With r2SCAN+rVV10, we obtain for aniline adsorbed on bare hexagonal La2O3(0001) (coverage 0.83 per nm², intact) a shortest C-La bond length between adsorbate and surface of 3.16 Å, a shortest N-La bond length between adsorbate and surface of 2.97 Å, a closest H···O hydrogen-bonding contact, adsorbate N-H as donor of 2.15 Å, a largest adsorption-induced change in C-N bond length of -0.014 Å and a largest adsorption-induced change in N-H bond length of 0.010 Å.